Computed values

With r2SCAN, we obtain for SmNi2Si2 (I4/mmm) a ρ of 7.06 g/cc, an energy relative to the most stable decomposition products of -59 meV atom⁻¹ and a N(E$_F$) of 0.60 per eV per atom.